crystal	symmetry	case	theory	electronic DOS in a window of about ±0.2 eV centered on the Fermi energy [states/eV per atom]
HfTiMoCu	P4mm	(110) surface, 6.9 Å film	r2SCAN	0.989
Zr₄In₂N	I4₁/amd	(001) surface, 13.8 Å film	HSE06	0.549